Computed values

formula, space group, case, theory, result
MoNbTi2O8, C2/m, -3% biaxial strain in the (010) plane, DFT-r2SCAN, theoretical band gap 0.00 eV
ZnCuSi2, Pmn2_1, -, DFT-PBEsol, electronic density of states near the Fermi level (within about 0.2 eV) 0.369 states/eV per atom
Fe3Ni3Si2, Pmmm, +1% biaxial strain in the (100) plane, DFT-PBE, theoretical band gap 0.00 eV
ordered AlTe0.25Se0.25S0.5, P3m1, -, PBE+D3(BJ), theoretical density 3.240 g/cc; mean nearest-neighbor separation 2.440 Å; lattice parameter a 3.726 Å; c lattice constant 32.27 Å; ⟨d⟩ from the Al site to its 4 NNs 2.474 Å